Ti2Se (space group C2/m, monoclinic); DFT (PBEsol); average DOS within approximately ±0.4 eV of the Fermi level 0.940 states/eV per atom
laitakarite (Bi4Se2S), neutral Bi-on-Se antisite defect, supercell size: 28 atoms; rVV10; average DOS within approximately ±0.4 eV of the Fermi level 0.286 states/eV per atom